Compound, Symmetry, System, Method, Remark, Result
TiTaSi (101), "P4/nmm, tetragonal", 9.6 Å thick film, HSE06, -, computed band gap 0.0 eV
Y3Mn2Ge7, "Cmmm, orthorhombic", "substitutional silicon on the germanium site (site 2 of 4), doped with 14.3% silicon", optB88-vdW, -, average DOS within approximately ±0.4 eV of the Fermi level 0.594 states/eV per atom
Ga2S5, C2/m, -, rev-vdW-DF2, -, V/N 21 Å^3/atom
NbV4B6, "Cmmm, orthorhombic", "substitutional tantalum on the vanadium site (site 2 of 2), 1/16 substitution", PBEsol, -, average DOS within approximately ±0.4 eV of the Fermi level 0.356 states/eV per atom
Fe2Ge, -, "thin film exposing the (10-10) face, approximately 11 Å thick", r2SCAN, -, work function φ 4.7 eV
Ti5Co2, C2/c, "neutral Co interstitial, 28-atom cell, Co-rich", PBEsol, doubtful: it relaxed to a cell whose proportions differ from the given one's by over 8%, E_f 0.0 eV
TlSnCl3, "R-3, rhombohedral", "substitutional indium on the tin site, 1/6 substitution", LDA, doubtful: it includes the strain energy of another functional's geometry, substitution energy 0.8 eV
GaB2P2Sb, "P3m1, trigonal", -, HLE16, doubtful, average electronic part of the relative permittivity 9.508; mean long-wavelength refractive index 3.083